Calculated properties

pre-reaction complex of the gas-phase ligand exchange MoO₂Br₂ + Ga(CH₃)₃ → MoO₂(CH₃)Br + Ga(CH₃)₂Br, in the singlet electronic state by ωB97X-D3(BJ) => Ga-Br bond distance (bond that forms during the reaction) 4.87 Å, Mayer bond index of the Ga-Br bond that the reaction creates 0.00
Co2PdTa4Se12 (C2/m), r2SCAN structure, axes b < a < c by LAK + Boltzmann transport with a constant mean free path (remark: the same calculation in r2SCAN missed its lab check; without dispersion, so weakly bound layers or chains may lie too far apart; its Fermi surface is small, so slight doping could change this greatly; may not be converged; so anisotropic that a polycrystal's value can lie far from the mean; numerically unsure, as it hardly conducts in one direction) => effective carrier density derived from the magnitude of the averaged Hall coefficient at 295 K 0.0565 ×10²² cm⁻³
6-atom Fe cluster on clean beta-phase Si₃N₄(0001), most stable configuration found, no reaction with the surface by HSE06+D3(BJ)//r2SCAN+rVV10 (remark: the same calculation in r2SCAN+rVV10 missed its lab check; the program warned about an electronic state; its magnetic state differs between methods; the surface is metastable, as it has a lower form; the flat form isn't level) => energy gain per atom on clustering of isolated adatoms (positive if clustering is favourable) -0.46 eV, energy released per atom on forming the adsorbed cluster from free gas-phase atoms (positive if exothermic) 3.90 eV, splitting energy into 4-atom + 2-atom adsorbed clusters -1.00 eV
the aqueous cleavage of the Si-Br bond of Si(SiH3)3-Br (a cluster model of silicon after a halogen's etch) by F⁻, no further explicit waters, etchant at 1 mol/L, direct path with no adduct by r2SCAN-D4/SMD//B3LYP-D4 (remark: this method missed its lab check; no saddle was found, so a constrained structure stands in for it; with so few waters the separated reactants lie too high, so the etchant seems too reactive) => relative free energy of the TS (Si-F formation and Si-Br cleavage, separated reactants = 0, 25 °C) 17.4 kJ mol⁻¹
bare β-Ga2O3(010), ordered monolayer of the phosphonic acid C18H39O3P (R-PO(OH)2 → RPO3H* + H*, R = octadecyl, H* on a surface anion), 1.46 molecules per nm², 1 per cell by rev-vdW-DF2 (remark: this kind of calculation missed its lab check; such tilts were far too large; protons moved, so the layer isn't quite the equation's product) => inclination of the molecular tails to the surface normal 75 °
amorphous In-Zn-O with In:Zn = 2:1, O atom (bonded to 3 In; 3.50 Å from the defect) at an O vacancy with one H 4.4 Å away (charge -1; as H on metal; the missing O was bonded to 2 In and 2 Zn; the metals nearest to the vacant site are In at 1.8 Å, In at 2.0 Å, Zn at 2.2 Å, Zn at 3.2 Å and In at 3.5 Å) by HSE06 on r2SCAN geometries (remark: such values missed their lab check; a learned potential made the glass; the structure isn't a minimum in HSE06; it may ionize in a larger cell; metals trap two of the electrons, and in HSE06 such forms are almost never as stable as charge +1) => ¹⁷O NMR quadrupolar coupling parameter C_Q 5.21 MHz
bare Ta(110), surface Ta atom (bonded to 10 Ta, and to Si of the adsorbate; 0.1 Å above the adsorbate-free surface's top heavy atom) beside the adsorbed product of the step SiH3* → SiH2* + H* (earlier: SiH4 dissociates at its bond to H), coverage 0.81 per nm² by PBEsol ΔSCF on r2SCAN+rVV10 geometries (remark: its lab check passed, but had no case like this; the product may have lower forms) => Ta 4f7/2 binding energy (referenced to the Fermi level, calibrated to one measured line) 22.01 eV, ΔBE(Ta 4f7/2) vs. the substrate peak 0.44 eV
gaseous B(OEt)3, name: triethoxyborane (TEB) by binary-encounter-Bethe (BEB) theory on Hartree-Fock orbitals with an ωB97M-V threshold (remark: this method missed its lab check) => maximum total EI cross section 21.7 Å²
surface reaction IrCl(CO)₃* + H* → Ir(CO)₃* + HCl* on an Al/Ir-terminated IrAl(110) slab precovered with 7.8 H adatoms per nm², 1.02 nm² of surface per periodic cell by r2SCAN+rVV10//rev-vdW-DF2 (remark: the same calculation in rev-vdW-DF2 missed its lab check on clean surfaces' barriers; a bond is so stretched that an adsorbate may be little more than its pieces; an adsorbed state may be short-lived; the layer rearranges into a higher form than its reference, and a lower one may exist) => energy barrier measured from the isolated adsorbed reactants 1.54 eV
zircon-type ZrSiO₄, Y_Zr–N_O complex, lowest formation energy configuration for each q by DFT (r2SCAN) (remark: the pair may not be bound; the supercell may bias an open shell's anisotropy; not checked against measurements) => lowest of the three principal elastic dipole components, charge -1, Fermi level pinned to the VBM (positive = lattice dilation) 12.9 eV, middle of the three eigenvalues of the elastic dipole P, charge state q = -1, Fermi level pinned at the VBM, P > 0 for expansion 15.4 eV, maximum eigenvalue of the elastic dipole tensor Pij for q = -1 and EF = E_VBM (positive = expansive) 18.2 eV
gas-phase dissociative electron attachment e⁻ + AsH(NEt2)2 → As(NEt2)2 + H⁻ by r2SCAN-D4//ωB97X-D3(BJ) (remark: not checked against measurements) => thermochemical threshold at 0 K 2.02 eV
Ge-Ge bond cleavage by HF in the germanium cluster model Ge(GeH₃)(OH)₂-GeH₃ in water, associative attack at 1 molar etchant, with 6 more water molecules included explicitly by ωB97M-V/SMD//B3LYP-D4 (remark: this method missed its lab check; ωB97M-V's barriers for Ge and SiGe are far above those from measured etch rates) => gas-phase electronic component of the free-energy barrier at 25 °C 60.1 kJ mol⁻¹, continuum solvation component of the Gibbs free energy barrier at 25 °C -8.0 kJ mol⁻¹, ΔZPE‡ at 25 °C 12.2 kJ mol⁻¹, thermal enthalpy part of the Gibbs energy barrier at 25 °C -3.7 kJ mol⁻¹, entropy correction (-TΔS) to the Gibbs activation energy at 25 °C 64.3 kJ mol⁻¹
the reaction Ru(EtCp)(dmpd)* + O* → Ru(EtCp)* + CH3C(CH2)CHC(CH3)CH2O* on Ru(10-11), dmpd: 2,4-dimethylpentadienyl by harmonic transition-state theory on rev-vdW-DF2 (remark: this method missed its lab check on barriers; only an estimate, as no saddle converged) => log10 k_fwd (s⁻¹ per site, unit coverages) at 200 °C 6.2, log10 k_fwd (s⁻¹ per site, unit coverages) at 300 °C 7.4, log10 k_fwd (s⁻¹ per site, unit coverages) at 400 °C 8.2, log₁₀(k_−1/s⁻¹), reverse step, per site with θ = 1 for each reacting adsorbate, T = 300 °C -11.7
ordered Hf₀.₅Zr₀.₅O₂ (Pc), Ta_Hf, spin-polarized, total moment 2 μB at charge state -1 and 1 μB at charge state -2 by HISS (remark: one charge is never the lowest (negative U); such values missed their lab check) => relaxation energy in charge state -1, from the equilibrium geometry of charge state -2 1.78 eV, mean number of phonons emitted (Huang–Rhys factor) on relaxing in charge state -1 from the charge -2 geometry 68, effective vibrational energy ħΩ of the charge -1 state along the -1/-2 configuration coordinate 23 meV, effective vibrational energy ħΩ of the charge -2 state along the -1/-2 configuration coordinate 23 meV
nitrided SiO₂/4H-SiC (polar faces), C atom (bonded to 1 H at 1.11 Å and 3 Si at 1.88 to 1.91 Å; bonded to the added H; 0.6 Å into the 4H-SiC from the interface at the Si face (0001) of 4H-SiC) at Al on Si's site with added H (charge 0; 1.5 Å into the 4H-SiC from the interface at the Si face (0001) of 4H-SiC) in a stack by PBEsol ΔSCF on HSE06 geometries (remark: atoms' shifts narrowly missed their lab check; one small model of the interface) => C 1s binding energy shift with respect to the average in the interior of defect-free 4H-SiC 0.62 eV, carbon 1s chemical shift excluding final-state screening, referred to the average photoemission line inside the defect-free SiC (4H polytype) 0.34 eV, C 1s CLS, final-state part (ref. mean line inside defect-free 4H-SiC) 0.28 eV
breakup of surface-bound NH₃ into an adsorbed NH₂ fragment and one hydrogen adatom on the scandium/silicon-terminated (010) face of ScSi (c the shortest axis, b the longest) by rev-vdW-DF2 (remark: this method missed its lab check) => activation barrier relative to the adsorbed reactant 1.08 eV, energy of the activated complex relative to the reactant in the gas phase 0.05 eV